DFT results

| formula | symmetry | case | functional | result |
|---|---|---|---|---|
| ScMnFe | Imma | (101) surface, ending in Sc over Mn and, on the other side, ending in MnFe2 over Sc | r²SCAN | mean surface energy 1.76 J/m²; mean tensile surface stress averaged over directions -0.5 N/m |
| TbAuIn | P-62m | (0001)-oriented surface, terminated by Tb3Au over Au2In3 and, on the other side, terminated by Au2In3 over Tb3Au | r²SCAN | mean surface energy 1.28 J/m²; mean tensile surface stress averaged over directions 1.2 N/m |
| HoB12 | Fm-3m | (111) surface, ending in 3 B over Ho and, on the other side, ending in 6 B over 3 B | r²SCAN | mean surface energy 3.09 J/m²; mean tensile surface stress averaged over directions 0.9 N/m |
| A15 V3Pt | Pm-3n | (110)-oriented surface, terminated by V over V and Pt and, on the other side, terminated by V over Pt | r²SCAN | mean surface energy 2.87 J/m²; mean tensile surface stress averaged over directions 0.4 N/m |
| beta-Mn3Al9Si | - | (10-11)-oriented surface, terminated by Si over Al and, on the other side, terminated by Al over 2 Mn | r²SCAN | mean surface energy 1.54 J/m²; mean tensile surface stress averaged over directions 1.6 N/m |
| CdAl4Sb4S | R3m | (01-120)-oriented surface, terminated by Al4Sb4 over CdS and, on the other side, terminated by CdS over Al4Sb4 | r2SCAN+rVV10 | mean surface energy 0.73 J/m²; mean tensile surface stress averaged over directions 0.6 N/m |
| ZrRuSi | P-62m | (11-21)-oriented surface, terminated by RuSi over Zr and, on the other side, terminated by 2 Si over 2 Zr | r²SCAN | mean surface energy 2.08 J/m²; mean tensile surface stress averaged over directions 1.5 N/m |
| InCr3VTe8 | R3m | (0001)-oriented surface, terminated by In over 4 Te and, on the other side, terminated by V over 3 Te | r2SCAN+rVV10 | mean surface energy 0.52 J/m²; mean tensile surface stress averaged over directions -0.8 N/m |
| Cd2Sn2SbP3 | C2 | (100) surface, ending in half a plane of SbP over Sn | r2SCAN+rVV10 | mean surface energy 0.70 J/m²; mean tensile surface stress averaged over directions 1.2 N/m |
| CaMg2Ni9 | R-3m | (10-11) surface, ending in Ca over Ni and, on the other side, ending in Ni over Mg | r²SCAN | mean surface energy 1.76 J/m²; mean tensile surface stress averaged over directions 1.5 N/m |
| MnFe2AuN | P4/mmm | (100) surface, ending in FeAu over MnFeN and, on the other side, ending in MnFeN over FeAu | r²SCAN | mean surface energy 1.62 J/m²; mean tensile surface stress averaged over directions 2.4 N/m |
| LaRu2Al2B | P4/mmm | (001)-oriented surface, terminated by La over Al and, on the other side, terminated by Al over Ru2B | r²SCAN | mean surface energy 1.43 J/m²; mean tensile surface stress averaged over directions 1.1 N/m |
| ScMn2BC | Cmcm | (001)-oriented surface, terminated by ScB over Mn and, on the other side, terminated by Mn over C | r²SCAN | mean surface energy 2.80 J/m²; mean tensile surface stress averaged over directions -0.2 N/m |
| Hf2VFe3 | R-3m | (01-12)-oriented surface, terminated by Hf over 2 Fe and, on the other side, terminated by VFe over Hf | r²SCAN | mean surface energy 2.66 J/m²; mean tensile surface stress averaged over directions 1.5 N/m |
| filled skutterudite YRu4P12 | - | (110)-oriented surface, terminated by 2 P over Ru2P2 and, on the other side, terminated by P over 2 P | r²SCAN | mean surface energy 1.56 J/m²; mean tensile surface stress averaged over directions -0.3 N/m |
| LaCoSeO6 | P312 | (10-10)-oriented surface, terminated by Co over 2 O and, on the other side, terminated by LaO2 over Se | r2SCAN+U | mean surface energy 1.43 J/m²; filled surface states above valence top 0.13 eV; empty surface states below conduction bottom 0.90 eV; mean tensile surface stress averaged over directions 0.0 N/m |